At the r2SCAN+rVV10 level, the reaction C6H18NSi2* → CH2* + C5H16NSi2* at a full inhibitor layer of hexamethyldisilazane (bound by SiMe3(NHSiMe3) → Si2C6H18N* + ½ H2; 1.9 per nm²) on bare Ru(0001) (1.57 nm² cell) shows a d<sub>TS</sub>(Si–C) of the bond cleaved in the reaction of 2.05 Å, a lower limit on the imaginary-mode wavenumber at the TS of 133 cm-1 and a ZPE correction to E<sub>a</sub> of -0.04 eV.